First-principles data

compound, symmetry, system, theory, calculated surface gap [eV]
Ba2YAlO5, P21/c, "(100) surface, ending in O over Ba", DFT-r2SCAN, 3.77
(10-1)-oriented MnNaRb2O4 surface, P21/m, Rb termination above O, r2SCAN+U, 2.11